Simulation summary

With PBEsol on HSE06 geometries, we obtain for the P–vacancy pair (V_Ge–P_Ge) in diamond-cubic Ge (at the measured lattice, charge 0, spin 1/2, about Cs symmetry, nucleus: Ge with 4 Ge at 2.44 to 2.48 Å, 2.48 Å from the atom with the most spin, mean of 2 alike) (remark: probably depends on the cell's size; sensitive to the k-mesh; rough, as it's sensitive to the k-mesh; the isotropic part lacks core polarization) an a_iso(⁷³Ge) of -7.90 MHz and a b(⁷³Ge) (hyperfine tensor with A∥ = a + 2b) of -1.85 MHz.
Calculations on Ag on the Si site in zinc-blende SiGe (an ordered alloy, charge -1, spin 1, about C3v symmetry, nucleus: Ge with 4 Si at 2.40 to 2.41 Å, 6.05 Å from the atom with the most spin, mean of 6 alike) with PBEsol on HSE06 geometries (remark: the ground state is unsure; the isotropic part lacks core polarization) yield an a_iso(⁷³Ge) of -5.26 MHz and a b(⁷³Ge) (hyperfine tensor with A∥ = a + 2b) of -0.89 MHz.